Computed values

r2SCAN+rVV10 gives wurtzite AlN co-doped with Be (4.17% of cation sites) and Hf (4.17% of cation sites) (stress-free, one quasi-random Al44Be2Hf2N48 cell) a mean Born effective charge of nitrogen at right angles to the c axis of -2.55 e and a Z*_33(N), mean, with axis 3 along c of -2.72 e.
r2SCAN+rVV10 predicts that wurtzite AlN with Mg on 16.7% of the cation sites and Zr on 16.7% of the cation sites ((0001) film at 0% biaxial strain, one quasi-random Al32Mg8Zr8N48 cell) has a mean Born effective charge of nitrogen at right angles to the c axis of -2.69 e and a Z*_33(N), mean, with axis 3 along c of -2.87 e.
r2SCAN+rVV10 gives Al0.75Sc0.25N (wurtzite), Y content 16.7% of cation sites ((0001) film at +1% biaxial strain, one quasi-random Al28Sc12Y8N48 cell) a mean Born effective charge of nitrogen at right angles to the c axis of -2.83 e and a Z*_33(N), mean, with axis 3 along c of -3.01 e.
r2SCAN+rVV10 gives wurtzite GaN co-doped with Mg (25% of cation sites) and Ge (25% of cation sites) (stress-free, one quasi-random Ga24Mg12Ge12N48 cell) a mean Born effective charge of nitrogen at right angles to the c axis of -2.56 e and a Z*_33(N), mean, with axis 3 along c of -2.68 e.
r2SCAN+rVV10 predicts that Al0.75Sc0.25N (wurtzite), B content 8.33% of cation sites ((0001) film at -2% biaxial strain, one quasi-random Al32Sc12B4N48 cell) has a mean Born effective charge of nitrogen at right angles to the c axis of -2.69 e and a Z*_33(N), mean, with axis 3 along c of -2.85 e.
r2SCAN+rVV10 predicts that wurtzite Al0.75Sc0.25N with Ga on 16.7% of the cation sites ((0001) film at 0% biaxial strain, one quasi-random Al28Sc12Ga8N48 cell) has a mean Born effective charge of nitrogen at right angles to the c axis of -2.72 e and a Z*_33(N), mean, with axis 3 along c of -2.87 e.
r2SCAN+rVV10 gives wurtzite GaN co-doped with Zn (16.7% of cation sites) and Hf (16.7% of cation sites) ((0001) film at 0% biaxial strain, one quasi-random Ga32Zn8Hf8N48 cell) a mean Born effective charge of nitrogen at right angles to the c axis of -2.72 e and a Z*_33(N), mean, with axis 3 along c of -2.90 e.
r2SCAN+rVV10 predicts that Al0.83Sc0.17N (wurtzite), La content 2.08% of cation sites (stress-free, one quasi-random Al39Sc8LaN48 cell) has a mean Born effective charge of nitrogen at right angles to the c axis of -2.68 e and a Z*_33(N), mean, with axis 3 along c of -2.83 e.
r2SCAN+rVV10 gives wurtzite AlN with Li on 4.17% of the cation sites and Ti on 8.33% of the cation sites (stress-free, one quasi-random Al42Ti4Li2N48 cell) a mean Born effective charge of nitrogen at right angles to the c axis of -2.58 e and a Z*_33(N), mean, with axis 3 along c of -2.75 e.
r2SCAN+rVV10 gives wurtzite GaN with Mg on 4.17% of the cation sites and Hf on 4.17% of the cation sites (stress-free, one quasi-random Ga44Mg2Hf2N48 cell) a mean Born effective charge of nitrogen at right angles to the c axis of -2.65 e and a Z*_33(N), mean, with axis 3 along c of -2.79 e.
r2SCAN+rVV10 gives Al0.75Sc0.25N (wurtzite), La content 16.7% of cation sites ((0001) film at +2% biaxial strain, one quasi-random Al28Sc12La8N48 cell) a mean Born effective charge of nitrogen at right angles to the c axis of -2.97 e and a Z*_33(N), mean, with axis 3 along c of -3.10 e.
r2SCAN+rVV10 predicts that wurtzite GaN co-doped with Zn (8.33% of cation sites) and Nb (4.17% of cation sites) (stress-free, one quasi-random Ga42Zn4Nb2N48 cell) has a mean Born effective charge of nitrogen at right angles to the c axis of -2.66 e and a Z*_33(N), mean, with axis 3 along c of -2.81 e.
r2SCAN+rVV10 predicts that wurtzite AlN with Li on 4.17% of the cation sites and V on 4.17% of the cation sites (stress-free, one quasi-random Al44Li2V2N48 cell) has a mean Born effective charge of nitrogen at right angles to the c axis of -2.53 e and a Z*_33(N), mean, with axis 3 along c of -2.71 e.
r2SCAN+rVV10 gives wurtzite GaN with Zn on 12.5% of the cation sites and Ti on 12.5% of the cation sites (stress-free, one quasi-random Ga36Zn6Ti6N48 cell) a mean Born effective charge of nitrogen at right angles to the c axis of -2.72 e and a Z*_33(N), mean, with axis 3 along c of -2.89 e.
r2SCAN+rVV10 gives wurtzite GaN co-doped with Zn (8.33% of cation sites) and Si (8.33% of cation sites) (stress-free, one quasi-random Ga40Zn4Si4N48 cell) a mean Born effective charge of nitrogen at right angles to the c axis of -2.63 e and a Z*_33(N), mean, with axis 3 along c of -2.76 e.
r2SCAN+rVV10 predicts that cation-deficient wurtzite Al0.75Sc0.25N with 2.08% of cation sites vacant to compensate Hf on 6.25% of cation sites ((0001) film at 0% biaxial strain, one quasi-random Al32Sc12Hf3N48 cell) has a mean Born effective charge of nitrogen at right angles to the c axis of -2.74 e and a Z*_33(N), mean, with axis 3 along c of -2.97 e.
r2SCAN+rVV10 predicts that wurtzite AlN co-doped with Ca (4.17% of cation sites) and Si (4.17% of cation sites) (stress-free, one quasi-random Al44Ca2Si2N48 cell) has a mean Born effective charge of nitrogen at right angles to the c axis of -2.55 e and a Z*_33(N), mean, with axis 3 along c of -2.69 e.
r2SCAN+rVV10 predicts that wurtzite AlN co-doped with Ca (16.7% of cation sites) and Zr (16.7% of cation sites) ((0001) film at -1% biaxial strain, one quasi-random Al32Ca8Zr8N48 cell) has a mean Born effective charge of nitrogen at right angles to the c axis of -2.75 e and a Z*_33(N), mean, with axis 3 along c of -2.86 e.
r2SCAN+rVV10 predicts that Al0.75Sc0.25N (wurtzite), Y content 8.33% of cation sites ((0001) film at -2% biaxial strain, one quasi-random Al32Sc12Y4N48 cell) has a mean Born effective charge of nitrogen at right angles to the c axis of -2.78 e and a Z*_33(N), mean, with axis 3 along c of -2.89 e.
r2SCAN+rVV10 gives wurtzite GaN co-doped with Sr (4.17% of cation sites) and Sn (4.17% of cation sites) (stress-free, one quasi-random Ga44Sr2Sn2N48 cell) a mean Born effective charge of nitrogen at right angles to the c axis of -2.66 e and a Z*_33(N), mean, with axis 3 along c of -2.80 e.
r2SCAN+rVV10 gives wurtzite Al0.75Sc0.25N with La on 8.33% of the cation sites ((0001) film at +3% biaxial strain, one quasi-random Al32Sc12La4N48 cell) a mean Born effective charge of nitrogen at right angles to the c axis of -2.84 e and a Z*_33(N), mean, with axis 3 along c of -3.04 e.
r2SCAN+rVV10 predicts that Al0.67Sc0.33N (wurtzite), La content 8.33% of cation sites (stress-free, one quasi-random Al28Sc16La4N48 cell) has a mean Born effective charge of nitrogen at right angles to the c axis of -2.90 e and a Z*_33(N), mean, with axis 3 along c of -3.02 e.
r2SCAN+rVV10 gives wurtzite AlN co-doped with Sr (4.17% of cation sites) and Zr (4.17% of cation sites) (stress-free, one quasi-random Al44Sr2Zr2N48 cell) a mean Born effective charge of nitrogen at right angles to the c axis of -2.60 e and a Z*_33(N), mean, with axis 3 along c of -2.76 e.
r2SCAN+rVV10 predicts that wurtzite GaN co-doped with Mg (8.33% of cation sites) and Ti (8.33% of cation sites) ((0001) film at +2% biaxial strain, one quasi-random Ga40Mg4Ti4N48 cell) has a mean Born effective charge of nitrogen at right angles to the c axis of -2.70 e and a Z*_33(N), mean, with axis 3 along c of -2.87 e.
r2SCAN+rVV10 gives wurtzite AlN co-doped with Zn (8.33% of cation sites) and Zr (8.33% of cation sites) ((0001) film at -2% biaxial strain, one quasi-random Al40Zn4Zr4N48 cell) a mean Born effective charge of nitrogen at right angles to the c axis of -2.62 e and a Z*_33(N), mean, with axis 3 along c of -2.79 e.
r2SCAN+rVV10 gives Al0.67Sc0.33N (wurtzite), La content 2.08% of cation sites (stress-free, one quasi-random Al31Sc16LaN48 cell) a mean Born effective charge of nitrogen at right angles to the c axis of -2.79 e and a Z*_33(N), mean, with axis 3 along c of -2.95 e.
r2SCAN+rVV10 gives wurtzite Al0.75Sc0.25N with B on 4.17% of the cation sites (stress-free, one quasi-random Al34Sc12B2N48 cell) a mean Born effective charge of nitrogen at right angles to the c axis of -2.70 e and a Z*_33(N), mean, with axis 3 along c of -2.87 e.
r2SCAN+rVV10 predicts that Al0.67Sc0.33N (wurtzite), B content 2.08% of cation sites (stress-free, one quasi-random Al31Sc16BN48 cell) has a mean Born effective charge of nitrogen at right angles to the c axis of -2.75 e and a Z*_33(N), mean, with axis 3 along c of -2.94 e.
r2SCAN+rVV10 predicts that wurtzite AlN co-doped with Sr (25% of cation sites) and Hf (25% of cation sites) (stress-free, one quasi-random Al24Sr12Hf12N48 cell) has a mean Born effective charge of nitrogen at right angles to the c axis of -2.81 e and a Z*_33(N), mean, with axis 3 along c of -2.91 e.
r2SCAN+rVV10 gives wurtzite AlN co-doped with Be (16.7% of cation sites) and Sn (16.7% of cation sites) (stress-free, one quasi-random Al32Be8Sn8N48 cell) a mean Born effective charge of nitrogen at right angles to the c axis of -2.54 e and a Z*_33(N), mean, with axis 3 along c of -2.71 e.
r2SCAN+rVV10 gives wurtzite GaN co-doped with Zn (4.17% of cation sites) and Nb (2.08% of cation sites) (stress-free, one quasi-random Ga45Zn2NbN48 cell) a mean Born effective charge of nitrogen at right angles to the c axis of -2.65 e and a Z*_33(N), mean, with axis 3 along c of -2.79 e.
r2SCAN+rVV10 gives wurtzite AlN co-doped with Li (12.5% of cation sites) and Si (25% of cation sites) (stress-free, one quasi-random Al30Si12Li6N48 cell) a mean Born effective charge of nitrogen at right angles to the c axis of -2.50 e and a Z*_33(N), mean, with axis 3 along c of -2.62 e.